When an O atom (bonded to 1 In, 1 Ga and 2 Zn; 2.88 Å from the defect) at interstitial H (charge -1; as a hydroxyl; nearest metals Zn at 2.3 Å, Zn at 2.4 Å, Zn at 2.5 Å, Zn at 2.6 Å and In at 2.8 Å) in amorphous In-Ga-Zn oxide (In:Ga:Zn = 2:1:3) is calculated with LAK on r2SCAN geometries (remark: such values missed their lab check; a learned potential made the glass; metals trap two of the electrons, and in HSE06 such forms are almost never as stable as charge +1; includes a lasting rearrangement of the glass), the oxygen-17 quadrupolar coupling C_Q is 3.05 MHz.

When an O atom (bonded to 3 In and 1 Zn at 1.97 to 2.21 Å) in amorphous InGaZnO_x (In/Ga/Zn molar ratio 5/1/6) (non-defective cell, melt-quench realization 7) is calculated with r²SCAN (remark: such values missed their lab check; a learned potential made the glass; the sign means little, as η is near 1), the oxygen-17 quadrupolar coupling C_Q is -1.68 MHz and the electric field gradient asymmetry parameter is 0.98.

We ran r²SCAN on an O atom (bonded to 3 In and 1 Ga at 1.82 to 2.56 Å) in a-In-Ga-O (cation ratio In:Ga = 2:1) (non-defective cell, melt-quench realization 5) (remark: such values missed their lab check; a learned potential made the glass) and found that its oxygen-17 quadrupolar coupling C_Q is 3.65 MHz and its electric field gradient asymmetry parameter is 0.56.

We ran LAK on r2SCAN geometries on an O atom (bonded to 2 Ga and 1 Zn; to 2 Ga and 2 Zn without the defect; 2.71 Å from the defect) at an O vacancy holding two H (charge 0; as two H on metals; the missing O was bonded to 1 In, 1 Ga and 2 Zn; nearest metals Zn at 1.9 Å, Zn at 2.0 Å, In at 2.2 Å, Ga at 2.3 Å and Ga at 3.6 Å) in amorphous InGaZnO_x (In/Ga/Zn molar ratio 1/4/1) (remark: such values missed their lab check; a learned potential made the glass; includes a lasting rearrangement of the glass) and found that its oxygen-17 quadrupolar coupling C_Q is 4.77 MHz.

When an O atom (bonded to 3 In; 3.92 Å from the defect) at interstitial H (charge +1; as a hydroxyl; nearest metals Ga at 2.6 Å, In at 2.6 Å, In at 2.8 Å, In at 3.0 Å and In at 3.3 Å) in amorphous In-Ga-Zn oxide (In:Ga:Zn = 4:1:1) is calculated with r²SCAN (remark: such values missed their lab check; a learned potential made the glass; the structure isn't a minimum in HSE06; includes a lasting rearrangement of the glass), the oxygen-17 quadrupolar coupling C_Q is -3.20 MHz and the electric field gradient asymmetry parameter is 0.86.

We ran r²SCAN on an O atom (bonded to 2 In and 2 Ga; 2.76 Å from the defect) at an O vacancy with one H 2.8 Å away (charge -1; as H on metal; the missing O was bonded to 3 In; the metals nearest to the vacant site are In at 1.9 Å, In at 2.0 Å, In at 2.5 Å, In at 3.1 Å and In at 3.2 Å) in amorphous InGaZnO_x (In/Ga/Zn molar ratio 4/2/3) (remark: such values missed their lab check; a learned potential made the glass; metals trap two of the electrons, and in HSE06 such forms are almost never as stable as charge +1) and found that its oxygen-17 quadrupolar coupling C_Q is -2.26 MHz and its electric field gradient asymmetry parameter is 0.61.

We ran HSE06 on r2SCAN geometries on an O atom (bonded to 3 In and 1 Zn; 3.15 Å from the defect) at an O vacancy holding one H (charge +1; as H on metal; the missing O was bonded to 2 In and 2 Zn; nearest metals Zn at 1.7 Å, Zn at 1.8 Å, In at 2.5 Å, In at 2.7 Å and Zn at 3.6 Å) in amorphous InGaZnO_x (In/Ga/Zn molar ratio 3/1/1) (remark: such values missed their lab check; a learned potential made the glass) and found that its oxygen-17 quadrupolar coupling C_Q is -1.89 MHz.

When an O atom (bonded to 4 Zn; 2.59 Å from the defect) at interstitial H (charge -1; as H on metal; nearest metals Zn at 1.7 Å, Zn at 1.8 Å, Zn at 2.2 Å, Zn at 2.7 Å and Zn at 2.7 Å) in a-In-Zn-O (cation ratio In:Zn = 1:5) is calculated with HSE06 on r2SCAN geometries (remark: such values missed their lab check; a learned potential made the glass; usually not the lowest form at this charge), the oxygen-17 quadrupolar coupling C_Q is 2.14 MHz.

When an O atom (bonded to 2 In and 1 Ga; 3.34 Å from the defect) at an O vacancy (charge 0; the missing O was bonded to 3 Ga; nearest metals Ga at 1.6 Å, Ga at 2.5 Å, Zn at 2.6 Å, Ga at 2.6 Å and Ga at 3.3 Å) in amorphous InGaZnO_x (In/Ga/Zn molar ratio 1/3/2) is calculated with HSE06 on r2SCAN geometries (remark: such values missed their lab check; a learned potential made the glass), the oxygen-17 quadrupolar coupling C_Q is 6.44 MHz.

We ran HSE06 on r2SCAN geometries on an O atom (bonded to 3 Ga; 3.10 Å from the defect) at an O vacancy holding one H (charge +1; as H on metal; the missing O was bonded to 3 Ga; nearest metals Ga at 1.9 Å, Ga at 1.9 Å, Ga at 2.2 Å, Ga at 3.2 Å and Ga at 3.4 Å) in amorphous Ga2O3 (remark: such values missed their lab check; a learned potential made the glass) and found that its oxygen-17 quadrupolar coupling C_Q is 5.23 MHz.

We ran r²SCAN on an O atom (neighbours Ga at 1.91 Å (which has 4 O), Zn at 1.92 Å (4 O), Zn at 1.98 Å (4 O), Zn at 2.17 Å (4 O); 3.84 Å from the defect) at an O vacancy (charge 0; the missing O was bonded to 2 Ga and 1 Zn; nearest metals Ga at 1.5 Å, Ga at 1.7 Å, Ga at 3.5 Å, Ga at 3.6 Å and Zn at 3.6 Å) in amorphous Ga-Zn oxide (Ga:Zn = 1:1) (remark: such values missed their lab check; a learned potential made the glass; includes a lasting rearrangement of the glass; the sign means little, as η is near 1) and found that its oxygen-17 quadrupolar coupling C_Q is 2.43 MHz and its electric field gradient asymmetry parameter is 0.99.

When an O atom (bonded to 3 In and 1 Zn at 1.96 to 2.18 Å) in amorphous In-Ga-Zn oxide (In:Ga:Zn = 10:1:1) (defect-free, quenched sample 6) is calculated with HSE06 on r2SCAN geometries (remark: such values missed their lab check; a learned potential made the glass), the oxygen-17 quadrupolar coupling C_Q is -2.89 MHz.